Q: What does PET-OMat-S (machine-learned potential) give for zinc-blende BeSe (-1.5% biaxial strain in the (001) plane)?
A: The E_strain is 3.587 meV per atom and the avg. in-plane stress (+ = tension) is -2.216 GPa.